Calculations on the (130) surface of YHf4N6 (Cmcm) with PET-MAD yield an adsorption energy of whole H2O by a learned potential, which relaxed the structures of -1.09 eV.
With PET-MAD, we obtain for GaTa4Te4Se4(100) (#216) an adsorption energy of whole H2O by a learned potential, which relaxed the structures of -0.77 eV.